PBE0-D3(BJ)//ωB97X-D3(BJ) gives the reactant complex (RC) for the ligand-exchange reaction MoO2Br2 + AlCl3 → MoO2BrCl + AlBrCl2 in the gas phase (singlet) (remark: not checked against measurements) an enthalpy change from the free reactants at 298 K of -93.7 kJ mol⁻¹.
PBE0-D3(BJ)//ωB97X-D3(BJ) gives the reactant complex of the gas-phase protolysis WH2Cp2 + CH3OH → WH(CH3O)Cp2 + H2 (singlet) (remark: not checked against measurements) an enthalpy change from the free reactants at 298 K of -30.5 kJ mol⁻¹.
PBE0-D3(BJ)//ωB97X-D3(BJ) predicts that the reactant complex of the gas-phase reaction RuCp2 + Si(OH)3(Si(OH)3) → Ru(Si(OH)3)Cp + Si(OH)3(cyclo[CHCHCHCHCH]) (singlet; second reactant: a molecular model of an oxygen vacancy, which is an Si-Si bond; surface modeled: silica) (remark: not checked against measurements) has an enthalpy change from the free reactants at 298 K of -41.5 kJ mol⁻¹.
PW6B95-D3(BJ)//ωB97X-D3(BJ) gives the product complex of the gas-phase reaction Al(CH3CH(CH3)O)(CH3)2 + SiCl(OSiH3)3 → Al(CH3)2Cl + Si(OSiH3)3(OCH(CH3)2) (singlet; second reactant: a molecular model of a chloride; surface modeled: silica) (remark: not checked against measurements) an enthalpy change from the free reactants at 298 K of -155.6 kJ mol⁻¹.